DFT results

| formula | space group | functional | result |
|---|---|---|---|
| Ag17Cu3 | P1 | DFT-r2SCAN | Cu 3d contribution to N(EF) in states per eV per Cu atom 0.081; Ag 4d contribution to N(EF) in states per eV per Ag atom 0.037 |
| BaPt6Sb4 | I-42m | DFT-r2SCAN | Ba 5d contribution to N(EF) in states per eV per Ba atom 0.36; Pt 5d contribution to N(EF) in states per eV per Pt atom 0.29; Sb 5s contribution to N(EF) in states per eV per Sb atom 0.069; Sb 5p contribution to N(EF) in states per eV per Sb atom 0.38 |
| FePt12Y3 | P4/mmm | DFT-r2SCAN | Y 4d contribution to N(EF) in states per eV per Y atom 0.22; Fe 3d contribution to N(EF) in states per eV per Fe atom 0.32; Pt 5d contribution to N(EF) in states per eV per Pt atom 0.67 |
| Br3C2Ce2I2Sm2 | C2/m | r2SCAN+rVV10 | Ce 5d contribution to N(EF) in states per eV per Ce atom 0.26; Ce 4f contribution to N(EF) in states per eV per Ce atom 0.16; Sm 5d contribution to N(EF) in states per eV per Sm atom 0.47; C 2p contribution to N(EF) in states per eV per C atom 0.012; I 5p contribution to N(EF) in states per eV per I atom 0.030; Br 4p contribution to N(EF) in states per eV per Br atom 0.031 |
| RhSb2Y6 | P-62m | r2SCAN+rVV10 | Y 4d contribution to N(EF) in states per eV per Y atom 0.57; Rh 4d contribution to N(EF) in states per eV per Rh atom 0.18; Sb 5s contribution to N(EF) in states per eV per Sb atom 0.012; Sb 5p contribution to N(EF) in states per eV per Sb atom 0.067 |
| Cr4ScW | F-43m | DFT-r2SCAN | Sc 3d contribution to N(EF) in states per eV per Sc atom 0.25; W 5d contribution to N(EF) in states per eV per W atom 0.31; Cr 3d contribution to N(EF) in states per eV per Cr atom 0.60 |
| AgAuCuZn | I-4m2 | DFT-r2SCAN | Cu 3d contribution to N(EF) in states per eV per Cu atom 0.087; Ag 4d contribution to N(EF) in states per eV per Ag atom 0.046; Au 5d contribution to N(EF) in states per eV per Au atom 0.068; Zn 3d contribution to N(EF) in states per eV per Zn atom 0.005 |
| Ba(O2)3 | Pbca | DFT-r2SCAN | Ba 5d contribution to N(EF) in states per eV per Ba atom 0.027; O 2p contribution to N(EF) in states per eV per O atom 0.11 |